DFT results

We ran r2SCAN meta-GGA on the Sn$_\text{Al}$ defect (next to 12 Al) in rhombohedral Al$_5$Cu$_2$ in R$\bar{3}$m (1/35 substitution) and found that its substitution energy is 1.20 eV.